Hf4MnFe3 (space group P4/mmm, #123), at 8 GPa by r²SCAN → D(E) averaged from about 0.2 eV below to about 0.2 eV above E_F 0.392 states/eV per atom, spin polarisation in the vicinity of the Fermi level -42.27 %, largest single-site spin moment (m_max) 0.520 μB
MoRu2Ni (space group P4/mmm, #123), +0.8% uniaxial strain along [100] by r²SCAN → D(E) averaged from about 0.2 eV below to about 0.2 eV above E_F 0.617 states/eV per atom, avg. Fermi velocity v_F 4.882 10⁵ m/s, strain-induced change in total energy 0.808 meV atom⁻¹, uniaxial stress (tension positive) 2.537 GPa
Mg5Y (space group P4/mmm) by vdW-DF-cx → D(E) averaged from about 0.2 eV below to about 0.2 eV above E_F 0.561 states/eV per atom
Mg4Ni3In (space group P4/mmm, #123), on the lattice of Mg4Pd3In by GGA-PBEsol → D(E) averaged from about 0.2 eV below to about 0.2 eV above E_F 0.531 states/eV per atom
Te (space group Pm-3m, #221), at 6 GPa by r²SCAN → D(E) averaged from about 0.2 eV below to about 0.2 eV above E_F 0.488 states/eV per atom, avg. Fermi velocity v_F 17.25 10⁵ m/s
Cr3RuAl4 (space group P4/mmm, #123) by mBEEF → D(E) averaged from about 0.2 eV below to about 0.2 eV above E_F 0.330 states/eV per atom, spin polarisation in the vicinity of the Fermi level -53.61 %, largest single-site spin moment (m_max) 3.121 μB
TaTiNi2 (space group P4/mmm, #123) by r²SCAN → D(E) averaged from about 0.2 eV below to about 0.2 eV above E_F 1.298 states/eV per atom, avg. Fermi velocity v_F 3.046 10⁵ m/s
Mg2Cu (space group P4/mmm) by DFT-LDA → D(E) averaged from about 0.2 eV below to about 0.2 eV above E_F 0.371 states/eV per atom, avg. Fermi velocity v_F 9.273 10⁵ m/s, total energy with respect to the P-3m1 structure -67.13 meV atom⁻¹
Ti4TaCrB4 (space group P3m1, #156) by GGA-PBEsol → D(E) averaged from about 0.2 eV below to about 0.2 eV above E_F 0.763 states/eV per atom, spin polarisation in the vicinity of the Fermi level 10.89 %, largest single-site spin moment (m_max) 1.074 μB
Ag2NiCuAl6 (space group Amm2, #38), on the lattice of Ru2NiCuAl6 by r²SCAN (remark: doubtful) → D(E) averaged from about 0.2 eV below to about 0.2 eV above E_F 0.381 states/eV per atom
NbRu4Ge3 (space group Pmmm, #47) by PBEsol+SOC → D(E) averaged from about 0.2 eV below to about 0.2 eV above E_F 0.409 states/eV per atom
ZrTaSe4 (space group C2/m) by r2SCAN+rVV10 → D(E) averaged from about 0.2 eV below to about 0.2 eV above E_F 0.363 states/eV per atom